1. AlN(10-10), with one NH2 on each top Al and one H on each top N, 0.93 nm^2 surface supercell: HSE06//r2SCAN+rVV10 valence band edge of the top half of the slab, referenced to the vacuum level -5.93 eV, E_CBM − E_vac for the slab's top half -1.02 eV
2. β-Si3N4(0001) with 6.0 NH2 and 6.0 NH per nm², after adsorbing 5.3 HCl per nm², 1.50 nm^2 surface supercell: HSE06//r2SCAN+rVV10 valence band edge of the top half of the slab, referenced to the vacuum level -6.36 eV, E_CBM − E_vac for the slab's top half -0.88 eV